DFT results

crystal	system	theory	remark	result
Ru(0001) surface with a 1/4 ML p(2×2) oxygen adlayer in hcp hollow sites	surface Ru atom (bonded to O and 9 Ru, and to O of the adsorbate; 1.1 Å below the adsorbate-free surface's top heavy atom) beside intact adsorbed 2,2,6,6-tetramethyl-3,5-heptanedione (enol), adsorbed at an areal density of 0.57/nm²	PBEsol ΔSCF on r2SCAN+rVV10 geometries	its lab check passed, but had no case like this	Ru 3d5/2 core-level binding energy relative to EF (calibrated against one experimental peak) 280.10 eV; ΔBE(Ru 3d5/2) vs. the substrate peak 0.10 eV
hydrogen transfer to the surface (Si₃H₈* → SiH₃SiH₂SiH₂* + H*) on Si-terminated NiSi₂(111) with an initial Si adatom density of 15.6 nm⁻²	in-plane cell area 1.15 nm²	harmonic transition-state theory on optB88-vdW//rev-vdW-DF2	the same calculation in rev-vdW-DF2 missed its lab check on clean surfaces' barriers	log10 of the rate constant of the forward reaction in s⁻¹ at 200 °C 4.0; log10 of the rate constant of the forward reaction in s⁻¹ at 300 °C 5.4; log10 of the rate constant of the forward reaction in s⁻¹ at 400 °C 6.4; log10 of the reactive sticking coefficient at 300 °C -6.5